Crystal  Symmetry  Case  Method  Remark  Result  measured
Ba4NiSbO8  #65  -  r²SCAN  -  cell length a 5.767 angstrom; cell parameter along the b axis 13.10 angstrom; unit-cell parameter c 5.755 angstrom  -
Ni2CuAl3  #123  -  SevenNet-l3i5 (machine-learned potential)  -  E_form -0.5 eV/atom  -
CaLa2Ni2  Cmmm  (100) surface, 4.1 Å film  r²SCAN  -  E_surf 0.8 J/m2  -
Ti3AlB4  Pmmm  Cd substituting for Al, 1 in 4  LDA  -  near-Fermi-level density of states (DOS, window half-width ≈ 0.4 eV) 0.374 states/eV per atom  -
CdO  #156  -  HSE  -  theoretical largest Eg near the Fermi energy 1.069 eV; theoretical occupied-unoccupied gap 1.069 eV  CdO (phase not stated): band gap = 0.84 eV (low-temperature data where available)
skutterudite EuFe4Sb12  -  Mn_{Fe} center, sublattice concentration 1/8  GGA-PBEsol  not the ground state; doubtful: the cells may be in different spin or electronic states, so their differences needn't come from the stated change  relative change in volume per atom 0.895 %  -
Sc4AsSe4  #87  -  r²SCAN+SOC  -  E_form -1.8 eV/atom  -
MgHg3Te4  #121  Cd_{Hg} center (site 1 of 2), sublattice concentration 1/12  HSE  -  theoretical largest Eg near the Fermi energy 0.826 eV; theoretical occupied-unoccupied gap 0.826 eV  -